Calculated properties

With HSE06, we obtain for hexagonal GaPt2SiZn4 (space group P-6) a DOS within ~0.4 eV of E_F of 0.122 states/eV per atom.